HSE06 gives tetragonal Ba$_3$ZnN$_2$O in P4/mmm, no. 123 a calculated band-gap energy of 1.3 eV.

PBEsol+DMFT gives PtCo5Al6 in Cmmm a calculated band-gap energy of 0.0 eV.